{"compound": "alpha-quartz SiO2", "space_group": "P3221", "system": "vacancy of Si next to interstitial H, charge -1", "method": "r2SCAN", "O Bader charge (one atom, 4.0 Å from the defect center) [e]": -1.62}